First-principles data

GeZrO3 (space group Amm2) was studied in PW91 (remark: doubtful: it includes the strain energy of another functional's geometry), where its heat of formation equals -2.40 eV atom⁻¹. Within PET-OMat-S (machine-learned potential), rhombohedral TiAlO3 (space group R3c, no. 161) is found to have a bulk modulus B_0 of 192 GPa.